[vdW-DF-C09] Ag₂Al₄CuIr (P3m1): density of states within about 0.4 eV of the Fermi level = 0.246 states/eV per atom
[BEEF-vdW] GaO₃Sc (R3): calculated widest gap near the Fermi level = 3.829 eV, calculated gap between filled and empty levels = 3.829 eV
[r2SCAN+SOC] As₃Ba₂La₄N₂ (I4/mmm), neutral V_La center, supercell size: 33 atoms, reference: pure elements (remark: doubtful: it includes the strain energy of another functional's geometry): formation energy = 1.89 eV
[DFT-PBEsol] Al₂BiGa₄N₈Sc (Pm): hole mass (harmonic mean over directions) = 0.838 m_e, median energy of the optical transitions = 5.598 eV, energy of mixing from BiGa2AlN4 and ScGa2AlN4 in the Ama2 structure = 12.30 meV/atom
[DFT-r2SCAN] (10-10) Al₂C surface (P6₃/mmc), film 13.5 angstroms in thickness (remark: doubtful): work function = 3.35 eV
[HSE06@PBE] Al₆Se₅Te, 2D form: electron affinity = 2.96 eV
[DFT-PBEsol] Ca2RuRh3Si4 (P-4m2), Au substituting for Rh (site 2 of 3), 1 in 12: substitution energy = 1.55 eV
[r2SCAN+SOC] In₂TaTi₃ (P4/mmm), Nb_Ta center, 1 out of 4 (remark: doubtful: it includes the strain energy of another functional's geometry): substitution energy = -0.09 eV